First-principles data

Task: estimate the PBEsol on r2SCAN+rVV10 geometries result for a rutile cell of 8 TiO₂ formula units in which germanium replaces 5 of the titanium atoms (one quasi-random cell, stress-free, space group Immm, the ideal rutile cell's axes a ≤ b) (remark: not checked against measurements).
Answer: mean Born effective charge of Ge along a 4.40 e, mean Born effective charge of Ge along b 4.40 e, mean Born effective charge of Ge along c 4.80 e, mean Born effective charge of Ti along a 5.70 e, mean Born effective charge of Ti along b 5.70 e and mean Born effective charge of Ti along c 6.73 e

Q: What does HSE06 hybrid DFT give for C_O-Ge_Si in alpha-quartz SiO₂ (charge 0, spin 1, about C1 symmetry, nucleus: O with 2 Si at 1.61 Å, 3.22 Å from the atom with the most spin)?
A: The isotropic ¹⁷O hyperfine coupling a is -3.31 MHz, the axial ¹⁷O hyperfine coupling b (A∥ = a + 2b) is -0.95 MHz, the quadrupole coupling eQVzz/h of ¹⁷O is -5.46 MHz, the field-gradient asymmetry η is 0.20, the net spin on the atom (in its Voronoi cell) is 0.014 electrons and the net s spin on the atom (in its PAW sphere) is 0.001 electrons.

Q: What does RPBE give for an isolated Cu adatom at the A-type step (square microfacet) of Rh(111) (remark: the same calculation in r2SCAN+rVV10 missed its lab check on barriers)?
A: The hopping barrier on the upper terrace is 0.098 eV, the hopping barrier along the step's foot is 0.426 eV, the barrier for descending the step by a hop, from its upper edge is 0.328 eV, the Ehrlich-Schwoebel barrier by a hop (descent saddle less terrace saddle) is 0.251 eV, the barrier for descending the step by exchange, from its upper edge is 0.785 eV and the Ehrlich-Schwoebel barrier by exchange (descent saddle less terrace saddle) is 0.708 eV.

Task: estimate the rev-vdW-DF2 result for solid Ti(C5H5)(C3H3N2)Cl2 (C3H3N2 has SMILES c1cn[n-]c1) (Pbca molecular crystal, 8 f.u. per primitive cell) (remark: this method missed its lab check on differences between like compounds; this functional's sublimation energies depend on the pseudopotentials).
Answer: static sublimation energy (no vibrations) 107.8 kJ/mol, sublimation enthalpy at 298 K (estimated as the static energy minus 2RT) 102.9 kJ/mol, energy to separate the crystal into unrelaxed molecules 111.9 kJ/mol and energy change of a free molecule on relaxing from its shape in the crystal -4.1 kJ/mol

Task: estimate the ωB97M-V//ωB97X-D3(BJ) result for the gas-phase dissociation Ru(CO)4(OH2)⁺ → Ru(CO)3(OH2)⁺ + CO (remark: not checked against measurements; far from the other functionals).
Answer: dissociation energy at 0 K 0.88 eV

Task: estimate the RPBE result for Al_Ca-V_Ca pair in Al₄Ca (#139) (remark: not checked against measurements).
Answer: binding energy (positive if they attract) (Ca vacancy and Al on Ca's site) -0.02 eV

Task: estimate the PBEsol + Boltzmann transport with a constant mean free path result for half-Heusler MgCuSb (F-43m) (r2SCAN structure) (remark: the same calculation in r2SCAN missed its lab check).
Answer: ordinary weak-field Hall coefficient at 295 K (negative if electron-like) 1.96 ×10⁻¹⁰ m³/C

Task: estimate the r2SCAN meta-GGA result for sodium interstitial in amorphous Ta₅₀C₂₅N₂₅ (relaxed from the largest voids, site-averaged) (remark: this method missed its lab check; a learned potential made the glass; some hops end in hardly any well; the glass settled further at some sites; other atoms move most in some hops; single hops understate the barrier to diffusion).
Answer: barrier of the easiest single hop 1.80 eV and solution energy at the easiest hop's saddle (against bulk Na) 3.08 eV

Task: estimate the HSE06 hybrid DFT result for the Mg_In defect in c-In₂O₃ (minimum-energy configuration at every charge state) (remark: not checked against measurements).
Answer: lowest principal value of the elastic dipole (positive if it expands the crystal) (charge -1, Fermi level at the valence band top) -4.2 eV, middle principal value of the elastic dipole (positive if it expands the crystal) (charge -1, Fermi level at the valence band top) -4.2 eV and highest principal value of the elastic dipole (positive if it expands the crystal) (charge -1, Fermi level at the valence band top) -3.6 eV

Q: What does transition-state theory on rev-vdW-DF2//r2SCAN+rVV10 give for the etch step *AlCl + *Cl → AlCl2(g) (the Al is an adatom, and takes Cl from the terrace) on RuAl(110) at a terrace Cl density of 4.0 per nm² (1.00 nm^2 surface supercell) (remark: not checked against measurements; its electronic state is in doubt; r2SCAN+rVV10's magnetism here may be an artefact; the products lie above the transition state)?
A: The log10 of the rate constant of crossing the barrier in s⁻¹ (25 °C) is 7.9, the log10 of the rate constant of crossing the barrier in s⁻¹ (250 °C) is 10.1 and the log10 of the rate constant of crossing the barrier in s⁻¹ (600 °C) is 11.3.

Task: estimate the LAK result for an O vacancy in a stack of amorphous SiO2 between TaN(001) electrodes with 4.0 more O per nm² (3.9 Å from the electrode's outer plane at interface 1, in the amorphous SiO2, at a site bonded to 2 Si, 8.0×10¹³ per cm²) (remark: one site in one model).
Answer: number of Bader electrons that the electrode gains from the defect 0.01

Task: estimate the PBE0-D3(BJ) result for the gas-phase reaction SiH3(NiPr2) + NH3 → SiH3(NH2) + HNiPr2 (remark: not checked against measurements).
Answer: reaction enthalpy at 298 K -5.7 kJ/mol and reaction entropy at 298 K and 1 bar 25 J/(mol K)

Q: What does HSE06 on r2SCAN geometries give for an O atom (bonded to 3 In; 2.70 Å from the defect) at interstitial H (charge -1; as H on metal; nearest metals In at 1.7 Å, In at 2.1 Å, Zn at 2.5 Å, In at 3.2 Å and In at 3.4 Å) in amorphous In-Ga-Zn-O (In:Ga:Zn = 2:1:1) (remark: such values missed their lab check; a learned potential made the glass; usually not the lowest form at this charge; includes a lasting rearrangement of the glass)?
A: The quadrupole coupling C_Q of ¹⁷O is 4.96 MHz.

Q: What does CCSD(T)//PBE0-D3(BJ) give for the gas-phase reaction cyclo[CH(SiH3)CHCHCHCH] → cyclo[C(SiH2)CHCHCHCH] + H2 (remark: the same calculation in ωB97M-V missed its lab check on main-group barriers)?
A: The activation enthalpy at 298 K (one step) is 314.6 kJ/mol.

Q: What does r2SCAN meta-GGA give for the perfect basal screw dislocation in InN (P63mc) (Burgers vector 1/3⟨11-20⟩, line along ⟨11-20⟩, core structure: glide set, reconstructed with a double period, dipole array with cores 17 Å apart) (remark: the same calculation in HSE06 missed its lab check; a filled level lies in the conduction band, which a lone core would probably empty)?
A: The highest filled level above the bulk valence band (with a bulk gap of 0.08 eV) is 0.42 eV and the lowest empty level above the bulk valence band (with a bulk gap of 0.08 eV) is 0.60 eV.

Q: What does r2SCAN meta-GGA give for a free-standing 0.54 nm thick (010) film of PtSi (Pnma) (3 atomic layers, 300 K, current along [001]) (remark: not checked against measurements)?
A: The ballistic conductance per width (Fermi level shifted by -0.2 eV) is 3.33 G₀/nm, the ballistic conductance per width (Fermi level shifted by -0.1 eV) is 3.34 G₀/nm, the ballistic conductance per width (Fermi level shifted by +0.1 eV) is 3.06 G₀/nm and the ballistic conductance per width (Fermi level shifted by +0.2 eV) is 3.12 G₀/nm.